AlCa$_3$Na$_3$P$_4$ (space group P6$_3$mc), $\mathrm{Mg_{Al}}$ defect
functional: r2SCAN, against HSE06's band edges
E$_C$ − E$_D$: 1.90 eV